Computed values

## SnSi₄Ge₂C (Pm, #6)
PBEsol results
ΔEf: 0.26 eV per atom

## FeGaGe (P4/nmm, #129)
SevenNet-l3i5 (machine-learned potential) results
cell volume per atom: 14.9 Å³/atom

## LaCu₂P₂ (I4/mmm, #139)
r2SCAN results
density of states within about 0.2 eV of the Fermi energy: 0.318 states/eV per atom
orientationally averaged unscreened plasma frequency: 4.290 eV
ħω_p,ab: 3.669 eV
c-axis unscreened plasma energy: 5.319 eV
ρ × λ (directional average): 17.78 10⁻¹⁶ Ω m²
resistivity–mean free path product in the basal plane: 22.79 10⁻¹⁶ Ω m²

## LaPdAl₄Ge₂ (R3̄m, #166)
r2SCAN results
cell volume per atom: 20.4 Å³/atom

## CuHg₂InSe₄ (I4̄, #82)
HSE06 results
calculated Eg: 0.30 eV

## NbWTa2Si4 (Pmm2)
optB88-vdW results
density of states within about 0.2 eV of the Fermi energy: 0.486 states/eV per atom

## Mo₂In₃Sb (Fmm2, #42)
HISS results
lowest Γ-point phonon frequency excluding acoustic modes (imaginary reported as negative): 92.98 cm-1

## SrGa₃Si (I4mm, #107), constrained to the SrAl₃Si lattice
HSE06 results
remark: doubtful
density of states within about 0.2 eV of the Fermi energy: 0.241 states/eV per atom

## half-Heusler ZrPtSn, uniaxial ε_[001] = +3%, ε⊥ = 0
PET-OMAD-S (machine-learned potential) results
ΔE vs. the undeformed cell: 11.65 meV/atom
axial stress under uniaxial loading (tensile positive): 5.722 GPa

## Co2Pd3Pt3 (Fmmm)
optB86b-vdW+SOC results
density of states within about 0.4 eV of the Fermi energy: 1.431 states/eV per atom
largest local spin magnetic moment μ_spin: 1.943 Bohr magnetons
highest atom-resolved orbital moment mL in absolute value: 0.110 Bohr magnetons

## V6AlSn (Amm2)
r2SCAN+rVV10 results
remark: doubtful: it includes the strain energy of another functional's geometry
ΔEf: -0.15 eV per atom

## lithium indium telluride (LiInTe₂) (P3̄m1, #164)
PBE0+SOC results
lowest Γ-point phonon frequency excluding acoustic modes (imaginary reported as negative): 82.32 cm-1

## MgHg₃Te₄ (P4̄m2, #115)
PBEsol results
cell volume per atom: 34.2 Å³/atom

## Pt₃Ge₂ (Cmcm, #63)
r2SCAN results
ΔEf: -0.44 eV per atom

## PtPdNi₂Si₂ (P4mm, #99), under uniaxial strain of +1.6% in the [001] direction
PBEsol results
basal-plane resistivity due to electron-phonon scattering at 300 K: 12.11 μΩ cm
c-axis electron-phonon resistivity at 300 K: 15.55 μΩ cm
electron-phonon coupling strength λ: 0.135
electron MFP at 300 K: 22.21 nm

## MgCdTe₂ (P4̄m2, #115), ε_biax = -1.5% in the (001) plane
PET-MAD-S 1.6 (machine-learned potential) results
average κL at 300 K: 6.314 W/(m·K)
κ_lat ⊥ c at 300 K: 6.474 W/(m·K)
phonon thermal conductivity along the c-axis at 300 K: 5.993 W/(m·K)
average lattice thermal conductivity of the isotopically pure crystal at 300 K: 6.478 W/(m·K)

## CdHgSeTe (Pm, #6), under uniaxial strain of +0.8% in the [001] direction
HSE06 results
calculated Eg: 0.50 eV

## Sc₄SSe₃Te₂ (R3m, #160), constrained to the In₄SSe₃Te₂ lattice
HSE06+D3(BJ) results
calculated Eg: 1.39 eV

## Sr₂MoO₅ (C2, #5), at p = 6 GPa
PET-OMAD-S (machine-learned potential) results
lowest Γ-point phonon frequency excluding acoustic modes (imaginary reported as negative): 128.9 cm-1

## InY₂Ag (P4/mmm, #123)
vdW-DF3-opt1 results
remark: without LO-TO splitting
highest Γ-point phonon frequency: 150 cm-1

## SrLi₂Al₃ (P6/mmm, #191)
r2SCAN results
density: 2.466 g cm⁻³
mean nearest-neighbor separation: 2.857 angstrom
lattice parameter a: 5.594 angstrom
cell parameter along the c axis: 4.532 angstrom
average of the 6 shortest interatomic distances from the Li site: 2.783 angstrom

## Cu₂ZnICl₃ (Cm, #8)
r2SCAN results
average bond length from I to its 3 closest atoms: 2.568 angstrom
average bond length from Cl to its 3 closest atoms: 2.330 angstrom

## NaBe₄As₃ (R3̄m, #166)
PBEsol results
cell volume per atom: 15.8 Å³/atom

## Ag₃NiAl₄ (P4/mmm, #123)
MACE-MPA-0 (machine-learned potential) results
lowest Γ-point phonon frequency excluding acoustic modes (imaginary reported as negative): 31.54 cm-1